With r2SCAN, we obtain for the (100) surface of HfZrN (space group Pmn21) (8.2 Å film) (remark: doubtful: it includes the strain energy of another functional's geometry) a surface energy per unit area of 2.44 J/m2.
Calculations on the (110) face of Co-Pd compound Co2Pd (space group I4/mmm, #139) (3.7 Å thick film) with MEAM (force field) yield a surface energy per unit area of 2.02 J/m2.
With PBE, we obtain for the (11-20) face of cesium oxide Cs2O (space group R-3m, #166) (6.4 Å thick film) a surface energy per unit area of 0.17 J/m2.
With SevenNet-0 (machine-learned potential), we obtain for ScB2N3 (100) (space group C2/m, #12) (5.3 Å thick film) a surface energy per unit area of 0.30 J/m2.
Calculations on oP10-CrB4 (010) (10.9 Å thick film) with r2SCAN yield a surface energy per unit area of 4.24 J/m2.
With PBE, we obtain for ordered Hf0.5Ti0.5O2 (100) (space group C2/m, #12) (10.0 Å thick film) (remark: doubtful: it includes the strain energy of another functional's geometry) a surface energy per unit area of 1.13 J/m2.
Calculations on the (001) face of S phase (MgCuAl2) (7.1 Å thick film) with PBE+D3(BJ) (remark: doubtful: it includes the strain energy of another functional's geometry) yield a surface energy per unit area of 1.70 J/m2.
With PET-OMat-S (machine-learned potential), we obtain for the (11-20) face of scandium indium aluminum nitride Sc2InAlN4 (space group R-3m, #166) (4.7 Å thick film) a surface energy per unit area of 2.24 J/m2.